compound	space group	case	method	result
CuSbP2Te6	R-3	-	r2SCAN+rVV10	B_0 25 GPa
La3Cu2	I4/mmm	(110) surface	DFT (r2SCAN)	work function 2.89 eV